1. Zn2SnGeP4 (space group I-4), +1.2% shear strain between [100] and [001]: GGA-PBEsol (remark: doubtful) ε∞ (isotropic average) 12.42, direction-averaged n(0) 3.525
2. lanthanum hafnate (space group C2/m): r2SCAN+D3(BJ)-ATM ε∞ (isotropic average) 3.503, direction-averaged n(0) 1.872
3. MgO2 (space group Pa-3): r²SCAN ε∞ (isotropic average) 2.849, direction-averaged n(0) 1.688, extraordinary minus ordinary refractive index 0.000
4. LuH2S2Cl (space group P21/m): GGA-PBEsol ε∞ (isotropic average) 4.629, direction-averaged n(0) 2.152